DFT results

| Formula | Symmetry | Case | Theory | Remark | Result |
|---|---|---|---|---|---|
| ordered AlSb0.125As0.875 | F-43m | Cr_Al, 16e Wyckoff site, (x, y, z) = (0.13, 0.13, 0.13) | r²SCAN with HSE06 band edges | - | transition level above valence band (+1/0) 0.42 eV; transition level below conduction band (+1/0) 1.23 eV; transition level above valence band (0/-1) 1.22 eV; transition level below conduction band (0/-1) 0.44 eV |
| B-type aluminum metaphosphate(011) surface | - | outermost layer AlO3, subsurface P | DFT-r2SCAN | - | surface energy 0.84 J/m2 |
| thallium(III) fluoride(031) surface | Pnma | outermost layer Tl, subsurface 2 F | DFT-r2SCAN | - | filled surface states above valence top 0.30 eV; tensile surface stress averaged over directions 0.1 N/m |
| Sr2ZnBiP | P21/m | Dy_Sr, 2e Wyckoff site, (x, y, z) = (0.23, 0.25, 0.97) | r²SCAN+rVV10 with HSE06 band edges | - | unpaired electrons outside 4f shells (charge +1) 0.00; unpaired electrons outside 4f shells (charge 0) 1 |
| CdAl4Sb4S | R3m | Sb_S | r²SCAN+rVV10 with HSE06 band edges | - | transition level above valence band (0/-1) 0.05 eV; transition level below conduction band (0/-1) 1.29 eV |
| antiperovskite Fe3PdN(111) surface | - | outermost layer half a plane of N, subsurface Fe3Pd | DFT-r2SCAN | - | outer atoms move out from slab middle (N) -0.05 Å |
| LaAs2P3 | P21/m | Si_P, Wyckoff 4f, x = 0.38, y = 0.59, z = 0.02 | r²SCAN with HSE06 band edges | - | transition level above valence band (0/-1) 0.02 eV; transition level below conduction band (0/-1) 0.07 eV |
| Mg2MnRh5B2 | P4/mbm | (001) surface, ending in Mg2MnB2 over 5 Rh | DFT-r2SCAN | - | work function 2.99 eV |
| 2H-tungsten disulfide | P63/mmc | Ta_W–V_W complex | DFT-HSE06 | Ta_W–v_W(-3) may not be converged; v_W(-3) may not be converged | binding energy (positive if they attract) (Fermi level at the conduction band's bottom) -0.69 eV |
| CoV2Se4 | C2/m | - | DFT-r2SCAN | - | nearest neighbours (V–Se) 2.46 Å; nearest neighbours (Co–Se) 2.51 Å |
| Cu3PSe2S2 | Pmn21 | Ni_Cu, Wyck. 4b, frac. coords. 0.25 0.34 0.46 | r²SCAN with HSE06 band edges | further charges may be stable | transition level above valence band (0/-1) 1.20 eV; transition level below conduction band (0/-1) 0.38 eV |
| zinc-blende gallium antimonide | - | He_i migration, charge state 0 | DFT-r2SCAN | - | migration barrier (in all three dimensions) 0.58 eV |
| Mg2Cd2TeSe3 | C2 | Ni on Mg's site | r²SCAN+rVV10 with HSE06 band edges | - | transition level above valence band (+1/0) 0.43 eV; transition level below conduction band (+1/0) 1.95 eV; transition level above valence band (0/-1) 2.08 eV; transition level below conduction band (0/-1) 0.30 eV |
| BiIrSe | P213 | Br on Se's site | DFT-HSE06 | further charges may be stable | transition level above valence band (+1/0) 1.18 eV; transition level below conduction band (+1/0) 0.00 eV |
| Ba3Si4P6 | P21/m | Ge_P, 2e Wyckoff site, (x, y, z) = (0.1, 0.25, 0.41) | r²SCAN with HSE06 band edges | - | transition level above valence band (+1/0) 0.04 eV; transition level below conduction band (+1/0) 1.04 eV; transition level above valence band (0/-1) 0.70 eV; transition level below conduction band (0/-1) 0.38 eV |
| KErTe2(10-11) surface | R-3m | outermost layer half a plane of K, subsurface Te | r²SCAN+rVV10 | - | surface energy 0.56 J/m2 |